First-principles data

amorphous InGaZnO4 (cooled at 270 K/ps), Ga atom (bonded to 4 O; 3.79 Å from the defect) at an O vacancy holding one H (charge -1; as H on metal; the missing O was bonded to 2 In, 1 Ga and 1 Zn; nearest metals Ga at 1.8 Å, Zn at 1.9 Å, In at 2.3 Å, In at 3.5 Å and In at 3.6 Å) by r2SCAN (remark: not checked against measurements; a learned potential made the glass; metals trap two of the electrons, and in HSE06 such forms are almost never as stable as charge +1; includes a lasting rearrangement of the glass; without the cell's charged background, about 0.2 eV higher per unit of positive charge; with the core hole its sign may differ) => initial-state Ga 1s binding-energy shift (relative to its element's mean in the defect-free film) -0.01 eV, initial-state Ga 1s binding-energy shift (relative to the same atom without the defect) 0.06 eV
amorphous Ga-Zn oxide (Ga:Zn = 2:1), Ga atom (bonded to 4 O; 3.44 Å from the defect) at an O vacancy (charge 0; the missing O was bonded to 2 Ga and 2 Zn; nearest metals Ga at 1.4 Å, Ga at 1.6 Å, Zn at 2.1 Å, Zn at 2.6 Å and Ga at 3.4 Å) by r2SCAN (remark: not checked against measurements; a learned potential made the glass; with the core hole its sign may differ) => initial-state Ga 1s binding-energy shift (relative to its element's mean in the defect-free film) 0.12 eV, initial-state Ga 1s binding-energy shift (relative to the same atom without the defect) -0.13 eV
am-Ga2O3, Ga atom (bonded to 5 O; 3.93 Å from the defect) at an O vacancy holding one H (charge -1; as H on metal; the missing O was bonded to 4 Ga; nearest metals Ga at 1.9 Å, Ga at 2.1 Å, Ga at 2.2 Å, Ga at 2.3 Å and Ga at 3.2 Å) by r2SCAN (remark: not checked against measurements; a learned potential made the glass; metals trap two of the electrons, and in HSE06 such forms are almost never as stable as charge +1; without the cell's charged background, about 0.2 eV higher per unit of positive charge; with the core hole its sign may differ) => initial-state Ga 1s binding-energy shift (relative to its element's mean in the defect-free film) -0.28 eV, initial-state Ga 1s binding-energy shift (relative to the same atom without the defect) -0.06 eV
amorphous In-Ga-Zn oxide (In:Ga:Zn = 2:3:1), Ga atom (neighbours O at 1.89, 1.90, 1.90 and 2.00 Å; H at 1.69 Å; nearest metal Ga at 2.87 Å; 1.69 Å from the defect) at an O vacancy holding one H (charge -1; as H on metal; the missing O was bonded to 1 In and 2 Ga; nearest metals Ga at 2.0 Å, In at 2.1 Å, Ga at 2.2 Å, Ga at 2.6 Å and Ga at 3.4 Å) by r2SCAN (remark: not checked against measurements; a learned potential made the glass; it may ionize in a larger cell; metals trap two of the electrons, and in HSE06 such forms are almost never as stable as charge +1; without the cell's charged background, about 0.2 eV higher per unit of positive charge; with the core hole its sign may differ) => initial-state Ga 1s binding-energy shift (relative to its element's mean in the defect-free film) 0.01 eV, initial-state Ga 1s binding-energy shift (relative to the same atom without the defect) 0.48 eV
a-In–Ga–Zn–O with cation ratio In:Ga:Zn = 2:1:1, Ga atom (bonded to 4 O; 3.22 Å from the defect) at an O vacancy holding one H (charge -1; as H on metal; the missing O was bonded to 2 In and 1 Ga; nearest metals Ga at 1.5 Å, In at 1.7 Å, In at 2.3 Å, Ga at 3.8 Å and In at 3.9 Å) by r2SCAN (remark: not checked against measurements; a learned potential made the glass; metals trap two of the electrons, and in HSE06 such forms are almost never as stable as charge +1; without the cell's charged background, about 0.2 eV higher per unit of positive charge; with the core hole its sign may differ) => initial-state Ga 1s binding-energy shift (relative to its element's mean in the defect-free film) -0.23 eV, initial-state Ga 1s binding-energy shift (relative to the same atom without the defect) -0.12 eV
amorphous In-Ga oxide (In:Ga = 1:5), Ga atom (bonded to 4 O; 3.67 Å from the defect) at an O vacancy holding one H (charge -1; as H on metal; the missing O was bonded to 1 In and 2 Ga; nearest metals Ga at 1.9 Å, In at 2.0 Å, Ga at 2.4 Å, Ga at 3.4 Å and Ga at 3.6 Å) by r2SCAN (remark: not checked against measurements; a learned potential made the glass; metals trap two of the electrons, and in HSE06 such forms are almost never as stable as charge +1; without the cell's charged background, about 0.2 eV higher per unit of positive charge; with the core hole its sign may differ) => initial-state Ga 1s binding-energy shift (relative to its element's mean in the defect-free film) -0.21 eV, initial-state Ga 1s binding-energy shift (relative to the same atom without the defect) 0.03 eV
a-In–Ga–Zn–O with cation ratio In:Ga:Zn = 1:3:2, Ga atom (bonded to 4 O; 3.97 Å from the defect) at interstitial H (charge +1; as a hydroxyl; nearest metals Zn at 2.4 Å, Zn at 2.5 Å, In at 2.6 Å, Zn at 2.7 Å and Zn at 3.0 Å) by r2SCAN (remark: not checked against measurements; a learned potential made the glass; without the cell's charged background, about 0.2 eV higher per unit of positive charge; with the core hole its sign may differ) => initial-state Ga 1s binding-energy shift (relative to its element's mean in the defect-free film) 0.14 eV, initial-state Ga 1s binding-energy shift (relative to the same atom without the defect) 0.16 eV
amorphous Ga-Zn-O with Ga:Zn = 1:2, Ga atom (bonded to 4 O; 2.95 Å from the defect) at an O vacancy (charge 0; the missing O was bonded to 4 Zn; nearest metals Zn at 1.5 Å, Zn at 1.5 Å, Zn at 1.8 Å, Ga at 2.9 Å and Zn at 3.0 Å) by r2SCAN (remark: not checked against measurements; a learned potential made the glass; with the core hole its sign may differ) => initial-state Ga 1s binding-energy shift (relative to its element's mean in the defect-free film) -0.75 eV, initial-state Ga 1s binding-energy shift (relative to the same atom without the defect) -0.40 eV
amorphous Ga-Zn-O with Ga:Zn = 1:1, Ga atom (bonded to 4 O; 3.95 Å from the defect) at an O vacancy holding one H (charge +1; as H on metal; the missing O was bonded to 2 Ga and 2 Zn; nearest metals Ga at 1.8 Å, Zn at 2.0 Å, Ga at 2.5 Å, Zn at 2.7 Å and Zn at 2.9 Å) by r2SCAN (remark: not checked against measurements; a learned potential made the glass; without the cell's charged background, about 0.2 eV higher per unit of positive charge; with the core hole its sign may differ) => initial-state Ga 1s binding-energy shift (relative to its element's mean in the defect-free film) -0.10 eV, initial-state Ga 1s binding-energy shift (relative to the same atom without the defect) 0.00 eV
amorphous In-Ga-O with In:Ga = 1:1, Ga atom (with a share of the trapped electrons; neighbours O at 1.86, 1.88 and 1.97 Å; nearest metal Ga at 2.58 Å; 1.53 Å from the defect) at an O vacancy (charge 0; the missing O was bonded to 1 In and 2 Ga; nearest metals Ga at 1.5 Å, Ga at 1.6 Å, In at 2.3 Å, In at 3.5 Å and Ga at 3.6 Å) by r2SCAN (remark: not checked against measurements; a learned potential made the glass; includes a lasting rearrangement of the glass; with the core hole its sign may differ) => initial-state Ga 1s binding-energy shift (relative to its element's mean in the defect-free film) 0.20 eV, initial-state Ga 1s binding-energy shift (relative to the same atom without the defect) -0.03 eV
a-In–Ga–Zn–O with cation ratio In:Ga:Zn = 4:1:1, Ga atom (bonded to 4 O; 2.69 Å from the defect) at an O vacancy holding one H (charge +1; as H on metal; the missing O was bonded to 1 In and 2 Ga; nearest metals Ga at 1.8 Å, In at 2.3 Å, Ga at 2.7 Å, In at 3.6 Å and In at 3.6 Å) by r2SCAN (remark: not checked against measurements; a learned potential made the glass; without the cell's charged background, about 0.2 eV higher per unit of positive charge; with the core hole its sign may differ) => initial-state Ga 1s binding-energy shift (relative to its element's mean in the defect-free film) 0.19 eV, initial-state Ga 1s binding-energy shift (relative to the same atom without the defect) 0.34 eV
amorphous In-Ga-O with In:Ga = 3:1, Ga atom (bonded to 5 O; to 4 O without the defect; 3.01 Å from the defect) at interstitial H (charge -1; as a hydroxyl; nearest metals Ga at 2.5 Å, In at 2.6 Å, In at 2.9 Å, Ga at 3.0 Å and In at 3.1 Å) by r2SCAN (remark: not checked against measurements; a learned potential made the glass; metals trap two of the electrons, and in HSE06 such forms are almost never as stable as charge +1; without the cell's charged background, about 0.2 eV higher per unit of positive charge; with the core hole its sign may differ) => initial-state Ga 1s binding-energy shift (relative to its element's mean in the defect-free film) -0.12 eV, initial-state Ga 1s binding-energy shift (relative to the same atom without the defect) -0.06 eV
a-In–Ga–Zn–O with cation ratio In:Ga:Zn = 2:2:1, Ga atom (bonded to 4 O; 3.94 Å from the defect) at interstitial H (charge -1; as H on metal; nearest metals Ga at 1.8 Å, In at 2.0 Å, In at 2.7 Å, In at 3.0 Å and Ga at 3.0 Å) by r2SCAN (remark: not checked against measurements; a learned potential made the glass; usually not the lowest form at this charge; without the cell's charged background, about 0.2 eV higher per unit of positive charge; with the core hole its sign may differ) => initial-state Ga 1s binding-energy shift (relative to its element's mean in the defect-free film) -0.36 eV, initial-state Ga 1s binding-energy shift (relative to the same atom without the defect) -0.20 eV
a-In–Ga–Zn–O with cation ratio In:Ga:Zn = 2:1:2, Ga atom (bonded to 4 O; 3.56 Å from the defect) (the lower in shift of 2 such) at an O vacancy holding one H (charge +1; as H on metal; the missing O was bonded to 1 In and 2 Ga; nearest metals Ga at 2.1 Å, Ga at 2.4 Å, In at 2.7 Å, Zn at 3.2 Å and Zn at 3.2 Å) by r2SCAN (remark: not checked against measurements; a learned potential made the glass; without the cell's charged background, about 0.2 eV higher per unit of positive charge; with the core hole its sign may differ) => initial-state Ga 1s binding-energy shift (relative to its element's mean in the defect-free film) 0.01 eV, initial-state Ga 1s binding-energy shift (relative to the same atom without the defect) -0.07 eV